Computed values

At the r²SCAN with semicore states level, a Zn atom (bonded to 4 O at 1.84 to 2.15 Å) in low-density non-crystalline InGaZnO4 (mass density 5.53 g/cm³) (defect-free, quenched sample 3) (remark: such values missed their lab check; a learned potential made the glass) shows a ⁶⁷Zn C_Q of -37.3 MHz.